DFT results

Rb3CrH6 (Fm-3m) was studied in DFT-r2SCAN, where its Rb 4p orbital occupancy per atom equals 6.0, its DOS-weighted average of E − E$_{VBM}$ over occupied Rb 4p states equals -10.73 eV, its Cr 3d orbital occupancy per atom equals 4.8, its DOS-weighted average of E − E$_{VBM}$ over occupied Cr 3d states equals -0.60 eV, its H 1s orbital occupancy per atom equals 1.4 and its DOS-weighted average of E − E$_{VBM}$ over occupied H 1s states equals -1.59 eV.

cubic ZrPdZnIn (F$\bar{4}$3m, #216) was studied in DFT-r2SCAN, where its Zr 4d orbital occupancy per atom equals 3.3, its occupied Zr 4d band centre relative to E$_F$ equals -2.71 eV, its Pd 4d orbital occupancy per atom equals 9.3, its occupied Pd 4d band centre relative to E$_F$ equals -3.89 eV, its Zn 3d orbital occupancy per atom equals 9.9 and its occupied Zn 3d band centre relative to E$_F$ equals -8.12 eV.

Within DFT-r2SCAN, LiIr3 (Imm2) is found to have an Ir 5d orbital occupancy per atom of 7.9 and an occupied Ir 5d band centre relative to E$_F$ of -3.34 eV.

Within DFT-r2SCAN, monoclinic Sr$_2$CdRuO$_6$ (C2/m, #12) is found to have a Cd 4d orbital occupancy per atom of 9.9, an occupied Cd 4d band centre relative to E$_F$ of -7.04 eV, a Ru 4d orbital occupancy per atom of 5.4, an occupied Ru 4d band centre relative to E$_F$ of -4.76 eV, an O 2p orbital occupancy per atom of 5.1 and an occupied O 2p band centre relative to E$_F$ of -2.59 eV.

Within r²SCAN+rVV10, triclinic C$_{24}$H$_{28}$B$_2$CaN$_{16}$O$_2$ (P$\bar{1}$, #2) is found to have a B 2p orbital occupancy per atom of 1.5, a DOS-weighted average of E − E$_{VBM}$ over occupied B 2p states of -6.70 eV, a C 2p orbital occupancy per atom of 2.7, a DOS-weighted average of E − E$_{VBM}$ over occupied C 2p states of -4.78 eV, an O 2p orbital occupancy per atom of 5.1 and a DOS-weighted average of E − E$_{VBM}$ over occupied O 2p states of -3.61 eV.

C18H24Cl2N4O2 (P-1) was studied in r²SCAN+rVV10, where its N 2p orbital occupancy per atom equals 3.7, its DOS-weighted average of E − E$_{VBM}$ over occupied N 2p states equals -6.29 eV, its Cl 3p orbital occupancy per atom equals 5.7 and its DOS-weighted average of E − E$_{VBM}$ over occupied Cl 3p states equals -0.78 eV.

Within DFT-r2SCAN, monoclinic Zr$_8$C$_4$N$_3$ (C2/m, #12) is found to have a Zr 4d orbital occupancy per atom of 2.7, an occupied Zr 4d band centre relative to E$_F$ of -3.32 eV, a C 2p orbital occupancy per atom of 3.3, an occupied C 2p band centre relative to E$_F$ of -3.24 eV, a N 2p orbital occupancy per atom of 4.1 and an occupied N 2p band centre relative to E$_F$ of -4.55 eV.

Within r²SCAN+rVV10, LaYSb2 (R-3m) is found to have a La 5d orbital occupancy per atom of 2.0, a La 4f orbital occupancy per atom of 0.2, an occupied La 4f band centre relative to E$_F$ of -1.32 eV, an Y 4d orbital occupancy per atom of 1.9, a Sb 5s orbital occupancy per atom of 1.5 and an occupied Sb 5s band centre relative to E$_F$ of -8.75 eV.

IrBi4 (I4_1/a) was studied in r²SCAN+rVV10, where its Ir 5d orbital occupancy per atom equals 8.2, its occupied Ir 5d band centre relative to E$_F$ equals -2.66 eV, its Bi 6s orbital occupancy per atom equals 1.9, its occupied Bi 6s band centre relative to E$_F$ equals -10.90 eV, its Bi 6p orbital occupancy per atom equals 3.0 and its occupied Bi 6p band centre relative to E$_F$ equals -3.11 eV.

K2Na4Co2O5 (P42/mnm) was studied in r²SCAN+U, where its K 3p orbital occupancy per atom equals 5.9, its DOS-weighted average of E − E$_{VBM}$ over occupied K 3p states equals -14.02 eV, its Co 3d orbital occupancy per atom equals 7.2, its DOS-weighted average of E − E$_{VBM}$ over occupied Co 3d states equals -2.98 eV, its O 2p orbital occupancy per atom equals 5.3 and its DOS-weighted average of E − E$_{VBM}$ over occupied O 2p states equals -2.30 eV.

Within DFT-r2SCAN, Ca2ZnAsP (Cmc21) is found to have a P 3p orbital occupancy per atom of 4.9 and a DOS-weighted average of E − E$_{VBM}$ over occupied P 3p states of -2.02 eV.

SrNi5Si2 (Immm) was studied in DFT-r2SCAN, where its Ni 3d orbital occupancy per atom equals 8.9, its occupied Ni 3d band centre relative to E$_F$ equals -2.06 eV, its Si 3p orbital occupancy per atom equals 3.2 and its occupied Si 3p band centre relative to E$_F$ equals -4.05 eV.